Simulation summary

Compound, Space group, Functional, Remark, Formation enthalpy [eV per atom]
SrCaCo4Ge4, No. 65, optB88-vdW, doubtful: it includes the strain energy of another functional's geometry, -0.48